[hybrid DFT (HSE06)] M'-type LuTaO4, (10-1)-oriented surface, top layer O, then LuTaO2, from the bulk band edges: VBM depth below vacuum = 8.26 eV